Simulation summary

| Crystal | Case | Theory | Remark | Result |
|---|---|---|---|---|
| amorphous oxide of In and Ga in the atomic ratio 1:2 | In atom (bonded to 5 O at 2.08 to 2.24 Å), defect-free quenched configuration #5 | HSE06 on r²SCAN geometries | such values missed their lab check, which had only other elements; a learned potential made the glass | QCC C_Q for In-115 -149 MHz |
| a-In$_{2}$O$_{3}$ | In atom (with a share of the trapped electrons; neighbours O at 2.12, 2.13, 2.24 and 2.57 Å; nearest metal In at 2.86 Å; 1.87 Å from the defect) at an O vacancy (charge 0; the missing O was bonded to 4 In; nearest metals In at 1.9 Å, In at 2.1 Å, In at 2.3 Å, In at 2.8 Å and In at 3.9 Å) | r2SCAN meta-GGA | such values missed their lab check, which had only other elements; a learned potential made the glass; the structure isn't a minimum in HSE06; it may ionize in a larger cell | QCC C_Q for In-115 -264 MHz; η$_{Q}$ 0.26 |
| amorphous 4:1:1 indium-gallium-zinc oxide | In atom (bonded to 6 O at 2.15 to 2.24 Å), defect-free quenched configuration #6 | r2SCAN meta-GGA | such values missed their lab check, which had only other elements; a learned potential made the glass | QCC C_Q for In-115 73 MHz; η$_{Q}$ 0.83 |
| amorphous In-Zn oxide (In:Zn = 1:2) | In atom (bonded to 6 O at 2.08 to 2.61 Å), defect-free, quenched sample 3 | HSE06 on r²SCAN geometries | such values missed their lab check, which had only other elements; a learned potential made the glass; the sign means little, as η is near 1 | QCC C_Q for In-115 142 MHz |